Simulation summary

According to PBEsol ΔSCF on r²SCAN+rVV10 geometries, a C atom (bonded to 3 H and C) of intact adsorbed EtCOOH on fluorinated monoclinic HfO2(-111) surface (18.3 F/nm²) (coverage = 0.76/nm2) (remark: not checked against measurements; the surface is metastable, as it has a lower form; a bond of the surface opens) has a C 1s BE shift relative to the free EtCOOH molecule (C bonded to 3 H and C) of -0.02 eV.